Crystal & Space group & Functional & Remark & Cs$_{2}$SnCl$_{6}$–Cs$_{2}$SnBr$_{6}$ mixing energy (Fm$\bar{3}$m endmembers as reference) [meV atom⁻¹] \\
\hline
SnCs$_{2}$Br$_{2}$Cl$_{4}$ & No. 139 & PBEsol & doubtful: the cell and its end members may not have kept one structure & 3.386 \\